Calculated properties

compound; space group; functional; remark; result
Ir5 Rh1 Si4; C2/m; DFT (PBEsol); without LO-TO splitting; highest-frequency Γ mode without LO–TO splitting 465 cm^-1
Al2 Ca6 N1; C2/m; HSE12s; -; calculated E_gap 0.00 eV